Computed values

| Formula | Space group | System | Theory | Remark | Result |
|---|---|---|---|---|---|
| Bi2SSeI2 | #6 | 2D slab, 2 layers | HSEsol | doubtful | electron affinity 4.47 eV |
| Sn2ZnY(100) surface | #129 | 6.5 Å film | r2SCAN+SOC | doubtful: it includes the strain energy of another functional's geometry | γ_surf 0.97 J/m^2 |
| ZrTa2Ir9 | P4/mmm | neutral H interstitial, 24-atom cell | PBEsol | - | DOS near E_F (about ±0.4 eV) 0.415 states/eV per atom |
| In6P2As3Sb | #1 | - | PBEsol0 | doubtful | calculated largest E_g near the Fermi energy 0.808 eV; calculated highest occupied to lowest unoccupied eigenvalue gap 0.808 eV |
| RuLaGe3 | #107 | Si dopant on a Ge site (5-fold site), 1 in 15 | HISS | - | DOS near E_F (about ±0.4 eV) 0.283 states/eV per atom |
| HfZn3AlGa2 | C2/m | - | r2SCAN+SOC | - | V/N 17.7 Å³ per atom |
| AlAg2(100) surface | #129 | 8.6 Å film | r2SCAN+SOC | - | DOS near E_F (about ±0.2 eV) 0.332 states/eV per atom |
| Ca2NH | Fd-3m | (110) surface, 8.8 Å film | r2SCAN | - | electron affinity 1.21 eV |
| ordered YAs0.5Sb0.5 | #166 | Hf dopant on an Y site, 1 in 14 | HSE06 | - | DOS near E_F (about ±0.4 eV) 0.132 states/eV per atom |
| Cd2ZnSSe2 | Pm | neutral Zn interstitial, 48-atom cell, from the pure elements | PBEsol | - | formation energy 1.94 eV |
| NiCoTiZrGe2 | #6 | - | HSE06 | - | formation energy -0.63 eV atom⁻¹ |
| GeSi12C | #160 | P dopant on a Ge site, 1 in 4 | r2SCAN+SOC | doubtful: it includes the strain energy of another functional's geometry | substitution energy 0.03 eV |
| monoclinic Y4Al2O9 | - | neutral Al vacancy defect (site 2 of 2), 60-atom cell | CAM-B3LYP | - | calculated highest occupied to lowest unoccupied eigenvalue gap 5.431 eV; total magnetic moment per cell 3 μB; max. atomic spin moment m_s 0.865 μB |
| chalcopyrite silver selenogallate | #122 | In dopant on a Ga site, 1 in 8 | PET-OMat-S+D3(BJ) (machine-learned potential) | - | substitution energy 0.21 eV |
| wolframite-type gallium orthotantalate | - | Se dopant on a Ga site, 1 in 4 | r2SCAN | - | cell length a 4.674 Å; length of lattice vector b 5.701 Å; unit cell dimension c 5.016 Å; mean dopant-site bond length (CN = 6) 2.194 Å; atomic volume change ΔΩ/Ω_0 5.032 % |
| Ir2Np | #227 | Sr dopant on a Np site, 1 in 8 | PBEsol | - | cell length a 7.479 Å; mean dopant-site bond length (CN = 16) 3.194 Å; atomic volume change ΔΩ/Ω_0 1.065 % |
| GaIr2LaGe | #129 | neutral Ga-on-Ge antisite defect, 30-atom cell | r2SCAN | - | average outward relaxation of the first-neighbor shell around the defect 0.023 Å; largest displacement magnitude among host-lattice atoms 0.070 Å |
| In2ScN3 | #71 | Hg dopant on an In site, 1 in 10 | r2SCAN | - | cell length a 3.270 Å; length of lattice vector b 4.661 Å; unit cell dimension c 9.715 Å; mean dopant-site bond length (CN = 6) 2.416 Å; atomic volume change ΔΩ/Ω_0 0.866 % |
| α-elemental tin | - | substitutional Co dopant, 1 in 32 | AM05 | doubtful: it includes the strain energy of another functional's geometry | substitution energy 2.07 eV |
| Pt2TiSe3Te3 | #156 | - | r2SCAN+rVV10 | - | DOS near E_F (about ±0.4 eV) 0.389 states/eV per atom; spin polarization near the Fermi level 37.36 %; max. atomic spin moment m_s 0.366 μB |
| V2ZnO4 | #141 | Mg dopant on a vanadium site, 1 in 8 | HSE06 | doubtful: the run may have ended in a false, metastable or unconverged electronic or spin state | DOS near E_F (about ±0.4 eV) 0.124 states/eV per atom; spin polarization near the Fermi level 51.81 % |
| rhombohedral graphite (carbon) | - | substitutional Ge dopant, 1 in 64 | HSE06 | doubtful: it includes the strain energy of another functional's geometry | substitution energy 5.71 eV |
| InCr2Se4 | #141 | Al dopant on an In site, 1 in 4 | HSE06 | - | total magnetic moment per cell 27.25 μB; max. atomic spin moment m_s 3.420 μB |
| Al2Fe8Si(001) surface | #12 | 5.3 Å film | HSE06 | - | total magnetic moment per atom 1.99 μ_B/atom |
| In3Ni3Mg2 | #193 | neutral Ni-on-Mg antisite defect, 32-atom cell | r2SCAN | - | DOS near E_F (about ±0.4 eV) 0.495 states/eV per atom |
| K2H2AlOF5 | #63 | Zn dopant on an Al site, 1 in 4 | HSE06 | - | cell length a 9.517 Å; length of lattice vector b 7.981 Å; unit cell dimension c 7.711 Å; mean dopant-site bond length (CN = 6) 1.940 Å; atomic volume change ΔΩ/Ω_0 0.603 % |
| Pt2NiAgAl6 | P3m1 | - | PET-OMat-S (machine-learned potential) | - | second-order elastic constant C44 65.26 GPa; Hill-averaged Poisson ratio 0.281; longitudinal sound speed in the polycrystalline material 5.360 km/s; polycrystalline transverse sound velocity 2.956 km/s; Θ_D (elastic) 388.9 K |
| Ni2AuInSb | P3m1 | Bi substituting for Sb, 1 in 6 | r2SCAN+SOC | - | substitution energy 0.96 eV |
| Ni3Fe2Mn(100) surface | #12 | 11.1 Å film | SOGGA | - | total magnetic moment per atom 1.82 μ_B/atom |
| VZrHfS6 | #146 | - | PBEsol | - | total magnetic moment per atom 0.11 μ_B/atom |
| NiRh4(001) surface | #71 | 6.6 Å film | HSE06 | - | calculated bandgap 0.00 eV |
| Al4AsSb3 | I-42m | neutral As-on-Al antisite (site 2 of 2), 32-atom cell | DD-r2SCANH | - | calculated largest E_g near the Fermi energy 0.628 eV; calculated highest occupied to lowest unoccupied eigenvalue gap 0.628 eV |